Simulation summary

With DFT-PBE, we obtain for GeSi2N4(010) (P21/m, No. 11) (4.5 Å film) a surface energy per unit area of 2.51 J m-2. Calculations on a neutral Hf vacancy in ordered Hf0.25Zr0.25Ti0.5N (C2/m, No. 12) (32-atom cell, from the pure elements) with r2SCAN+SOC (remark: doubtful: it includes the strain energy of another functional's geometry) yield an E_f of 2.07 eV. With MACE-MPA-0+D3(BJ) (machine-learned potential), we obtain for Mo3SeS5 (Cm, No. 8) a shear modulus (VRH average) of 46.04 GPa and a VRH Young's modulus of 114.8 GPa. Calculations on ordered SnS0.5Te0.5(11-20) (R-3m, No. 166) (8.5 Å film) with SCAN yield a VBM depth below vacuum of 4.62 eV. Calculations on a neutral Si-on-Ge antisite (site 8 of 8) in ordered Si0.5Ge0.5 (Pm, No. 6) (32-atom cell, Si-rich) with DFT-PBEsol (remark: doubtful: it includes the strain energy of another functional's geometry) yield an E_f of 0.10 eV. Calculations on W substituting for Nb (next to 6 C) in Nb4C3N (P-6m2) (25% W) with DFT (r2SCAN) yield a unit cell dimension a of 5.985 angstrom, a unit-cell parameter c of 2.858 angstrom, an average distance from the dopant site to its 6 nearest neighbors of 2.211 angstrom and a change in average atomic volume of -2.647 %. Calculations on rocksalt indium nitride(001) (11.8 Å film) with LDA (VWN) (remark: doubtful: it includes the strain energy of another functional's geometry) yield a surface energy per unit area of 1.12 J m-2. With DFT-PBE, we obtain for a sheet of In3AlGa2S6 (remark: doubtful) an electron affinity χ of 4.28 eV. With DFT-PBE, we obtain for a N dopant on a H site in delta-titanium hydride (Fm-3m, No. 225) (1 in 16) a mean density of states in a window of roughly ±0.4 eV centred on EF of 0.405 states/eV per atom. With DFT-PBEsol, we obtain for a P dopant on an As site in CuAu-I-type GaSb0.5As0.5 (1 in 8) a unit cell dimension a of 4.154 angstrom, a unit-cell parameter c of 5.888 angstrom, an average distance from the dopant site to its 4 nearest neighbors of 2.412 angstrom and a change in average atomic volume of -0.702 %. Calculations on Al3ScO6 (Cm, No. 8) with DFT (r2SCAN) yield a computed maximum gap around the Fermi energy of 4.942 eV and a computed gap between the highest occupied and lowest unoccupied levels of 4.942 eV. With PET-OMat-S (machine-learned potential), we obtain for NiCoGeSi3(11-20) (R3m, No. 160) (5.8 Å film) a surface energy per unit area of 1.33 J m-2.